Simulation summary

| compound | space group | method | enthalpy of mixing ΔH_mix from the F-43m end members HgS and HgSe [meV/atom] |
|---|---|---|---|
| ordered HgSe0.25S0.75 | P-43m, no. 215 | Stillinger-Weber (force field) | 2.910 |
| ordered HgSe0.75S0.25 | P-43m, no. 215 | PET-OMAD-S (machine-learned potential) | 3.173 |